[MACE-MPA-0 (machine-learned potential)] Hf3Ni6Zn2Ga [Immm]: K0 = 148 GPa
[r2SCAN+rVV10] TaGaSeCl4 [C2], uniaxially strained by -3% along [100], zero transverse strain: mean nearest-neighbour distance = 2.415 Å, minimum first-shell distance around Cl = 2.350 Å, d_max from Cl to its first coordination shell = 2.355 Å